DFT results

According to HSE06 hybrid DFT, C3 N1 Zr4 [Cmmm, #65] has a calculated energy band gap of 0.0 eV.